Computed values

According to MACE-MPA-0+D3(BJ) (machine-learned potential), Cd2HgZn3Te6 [P3m1, #156] has a bulk modulus of 46 GPa.

According to PET-OMAD-S (machine-learned potential), Ag6AlSb [Pmm2] has a bulk modulus of 97 GPa.

According to r²SCAN, Ti [Fm-3m] has a bulk modulus of 114 GPa. When Ti (α (hcp), P63/mmc) is measured, the bulk modulus is 105.1 GPa.

According to PET-OMAD-S (machine-learned potential), Sn3Ge3Si4 [Imm2, #44] has a bulk modulus of 62 GPa.

According to PET-OMat-S (machine-learned potential), ThInTe [P4/nmm, #129] has a bulk modulus of 64 GPa.

According to PET-OMat-S (machine-learned potential), TiCuNiAl [P4mm, #99] has a bulk modulus of 134 GPa.

According to PET-OMAD-S+D3(BJ) (machine-learned potential), Si3GeO8 [R-3, #148] has a bulk modulus of 310 GPa.

According to GGA-PBEsol, VNbC2 [P4/mmm, #123] has a bulk modulus of 319 GPa.

At the r²SCAN level, antifluorite Mg2Si shows a bulk modulus of 59 GPa. Experiment gives it a bulk modulus of 57 GPa.

At the PBE+D3(BJ) level, CdI2-type SnSe2 shows a bulk modulus of 34 GPa.

According to GGA-PBEsol, GaBP2 [P-4m2, #115] has a bulk modulus of 117 GPa.

According to MACE-MPA-0 (machine-learned potential), EuSrSeTe [R3m, #160] has a bulk modulus of 39 GPa.

At the PET-OMat-S (machine-learned potential) level, Pd6Li6Zn2SnGe [Fmm2, #42] shows a bulk modulus of 83 GPa.

At the PET-OMat-S (machine-learned potential) level, NiAgCu2 [R-3m, #166] shows a bulk modulus of 136 GPa.

At the PET-OMat-S (machine-learned potential) level, SnPbGe2 [Cm] shows a bulk modulus of 40 GPa.

At the PET-OMat-S (machine-learned potential) level, FeNi2TeO6 [R3, #146] (remark: not the ground state) shows a bulk modulus of 151 GPa.

At the PET-OMAD-S (machine-learned potential) level, CaMgSi [P4/nmm, #129] shows a bulk modulus of 49 GPa.

According to GGA-PBE, rutile GeO2 [P42/mnm, #136] has a bulk modulus of 204 GPa. As measured, it has a bulk modulus of 259 GPa (tetragonal).

At the PET-OMAD-S (machine-learned potential) level, Pt4Zn3Ge3 [P2/m, #10] shows a bulk modulus of 144 GPa.

According to PET-MAD-S 1.6 (machine-learned potential), Ga2AlP2Sb [Imm2] has a bulk modulus of 68 GPa.

According to MACE-MPA-0 (machine-learned potential), Ta2Mo2Ge3Si5 [Amm2] has a bulk modulus of 195 GPa.

At the PET-MAD-S 1.6+D3(BJ) (machine-learned potential) level, Al5P4As [R3m, #160] shows a bulk modulus of 80 GPa.

According to LDA, Au [Fm-3m] (remark: doubtful) has a bulk modulus of 198 GPa. Measurements on it find a bulk modulus of 166 GPa (fcc).

At the PET-OMat-S (machine-learned potential) level, ZnSiO3 [R3c, #161] shows a bulk modulus of 230 GPa. When ZnSiO3 (ilmenite) is measured, the bulk modulus is 216 GPa (K' assumed 4, static compression XRD).

At the MACE-MPA-0 (machine-learned potential) level, ZrW2TiSi4 [Pm, #6] (remark: doubtful: it relaxed to a cell whose proportions differ from the given one's by over 8%) shows a bulk modulus of 161 GPa.

According to GGA-PBEsol, Al3InSb2As2 [Pmm2, #25] has a bulk modulus of 58 GPa.

At the PET-MAD-S 1.6 (machine-learned potential) level, In6P5As [C222, #21] shows a bulk modulus of 63 GPa.

According to PET-OMat-S (machine-learned potential), cubic CaRuO3 has a bulk modulus of 163 GPa.

According to PET-MAD-S 1.6 (machine-learned potential), Ga3InSb4 [P3m1, #156] has a bulk modulus of 46 GPa.

According to MACE-MPA-0+D3(BJ) (machine-learned potential), Al2InGaO6 [P-3m1, #164] has a bulk modulus of 197 GPa.

According to SevenNet-l3i5 (machine-learned potential), Li4NaF5 [I4/mmm, #139] has a bulk modulus of 55 GPa.

According to GGA-PBEsol, SiGe [P63/mmc, #194] has a bulk modulus of 82 GPa.